Computed values

DFT-r2SCAN predicts that the oxygen vacancy complexed with nitrogen in the vicinity of the interface of amorphous Al2O3 with bixbyite-type In2O3(001) (1.2 Å into the amorphous Al2O3 from interface 1) (remark: one site in one model; shallow levels aren't counted; the passivant doesn't stay bonded at the defect; includes a wider rearrangement of the stack; a more oxidized form may be more stable) has a stable charge with the Fermi level at the VBM of bixbyite In2O3 of 5 e.